DFT results

According to MACE-MPA-0 (machine-learned potential), Nb2MgS4 in Pnnm has a formation energy per atom of -1.26 eV/atom.
At the SCAN+rVV10 level, Ir10MoV in Imm2 (remark: doubtful: it includes the strain energy of another functional's geometry) shows a formation energy per atom of -0.26 eV/atom.
At the WC level, a 2D sheet of ZrHfS3Se in C2/m (1L nanosheet) (remark: doubtful: it includes the strain energy of another functional's geometry) shows a formation energy per atom of -1.53 eV/atom.
At the r2SCAN+D3(BJ) level, a 2D sheet of PtVSe3Te in Pm (1L nanosheet) shows a formation energy per atom of -0.46 eV/atom.
At the r²SCAN level, Ir5Mo4V in P4/mmm shows a formation energy per atom of -0.36 eV/atom.
At the vdW-DF-C09 level, RhTi2 in I4/mmm (remark: doubtful: it includes the strain energy of another functional's geometry) shows a formation energy per atom of -0.65 eV/atom.
According to r²SCAN, PtIBrCl in C2 has a formation energy per atom of -0.47 eV/atom.
At the vdW-DF-cx level, Ru4Ni in Immm (remark: doubtful: it includes the strain energy of another functional's geometry) shows a formation energy per atom of 0.11 eV/atom.
According to PBEsol, Ag2HgGeS4 in I-4 has a formation energy per atom of -0.25 eV/atom.
At the MACE-MPA-0 (machine-learned potential) level, BiGaCsH in P3m1 shows a formation energy per atom of -0.30 eV/atom.
According to GAM, Cu2Al2Ti in R-3m (remark: doubtful: it includes the strain energy of another functional's geometry) has a formation energy per atom of -0.12 eV/atom.
According to optB88-vdW, GaIn7Te4Se4 in Pm (remark: doubtful: it includes the strain energy of another functional's geometry) has a formation energy per atom of -0.38 eV/atom.
According to MACE-MPA-0 (machine-learned potential), CoFe4Si in P4/mmm has a formation energy per atom of -0.16 eV/atom.
According to PBEsol, ScK2SbTe4 in P2/m has a formation energy per atom of -0.88 eV/atom.
According to MACE-MPA-0 (machine-learned potential), Ac4Cu3AgO4SeS3 in Cm has a formation energy per atom of -2.07 eV/atom.
At the r²SCAN level, Nb2HfB4 in Immm shows a formation energy per atom of -0.93 eV/atom.
According to vdW-DF3-opt2, La2PtPd2 in Immm (remark: doubtful: it includes the strain energy of another functional's geometry) has a formation energy per atom of -0.90 eV/atom.
According to PET-OMat-S (machine-learned potential), Ba4Rh2AgAuN2 in I4/mmm has a formation energy per atom of -0.54 eV/atom.
At the vdW-DF3-opt2 level, Ga4InCd3Zn4 in I4mm shows a formation energy per atom of 0.06 eV/atom.
According to r²SCAN, WTa2ZrC4 in C2/m has a formation energy per atom of -0.61 eV/atom.
According to SevenNet-0 (machine-learned potential), Cu2Au3 in Immm (remark: doubtful: it relaxed to a cell whose proportions differ from the given one's by over 8%) has a formation energy per atom of -0.03 eV/atom.
At the SevenNet-0 (machine-learned potential) level, Cr3Si-type PtMo3 shows a formation energy per atom of -0.23 eV/atom.
According to r²SCAN, Pd8Cd7AuBi2 in C2 has a formation energy per atom of -0.26 eV/atom.
According to PBEsol, BaSr2TaN3 in Amm2 has a formation energy per atom of -0.96 eV/atom.
According to PET-OMAD-S+D3(BJ) (machine-learned potential), a 2D sheet of CdPb2I6 in P-31m (1L nanosheet) has a formation energy per atom of -0.79 eV/atom.
According to PBEsol, Ag2BaSiSe2Te2 in C2 has a formation energy per atom of -0.62 eV/atom.
At the HSE06 level, InAg2SbSe4 in Aem2 shows a formation energy per atom of -0.33 eV/atom.
At the PET-OMAD-S (machine-learned potential) level, AlZn5Y6 in Cmmm shows a formation energy per atom of -0.38 eV/atom.
According to WC, Ca2ZrO4 in Pbam (remark: doubtful: it includes the strain energy of another functional's geometry) has a formation energy per atom of -3.44 eV/atom.
According to LDA, Sr3NiAl3Ge2 in P-62m (remark: doubtful: it includes the strain energy of another functional's geometry) has a formation energy per atom of -0.44 eV/atom.
According to r2SCAN+SOC, Al2B6N5P3 in P3m1 (remark: doubtful: it includes the strain energy of another functional's geometry) has a formation energy per atom of -0.58 eV/atom.
According to r2SCAN+SOC, Au8Al3 in R-3c (remark: doubtful: it includes the strain energy of another functional's geometry) has a formation energy per atom of -0.29 eV/atom.